Calculations on a self-localized electron in CaV₂O₆ [C2/m, No. 12] with r²SCAN yield a polaron binding energy of 0.58 eV, a level position below the CBM of 1.39 eV, an energy cost of the lattice distortion of 0.81 eV and a barrier height for site-to-site hopping of 0.16 eV. With r2SCAN+rVV10, we obtain for a self-trapped electron in CaTe2 [Pa-3] a polaron binding energy of 0.52 eV, a level position below the CBM of 1.17 eV, an energy cost of the lattice distortion of 0.65 eV and a barrier height for site-to-site hopping of 0.29 eV. With r2SCAN+rVV10, we obtain for a self-trapped hole (STH) in Ag₂GeTe₂S [Cmc2₁, No. 36] (remark: no self-trapped carrier was found) a polaron binding energy of 0.00 eV. Calculations on a self-trapped hole (STH) in LaAs₂ [Cc, No. 9] with r²SCAN (remark: no self-trapped carrier was found) yield a polaron binding energy of 0.00 eV.